W [Im-3m], (411) surface, unreconstructed, vicinal to (211) | LDA on rescaled PBEsol geometries (remark: not checked against measurements) | workfunction 4.3 eV [experimental value: work function 4.4 eV ((411) face, annealed tip)]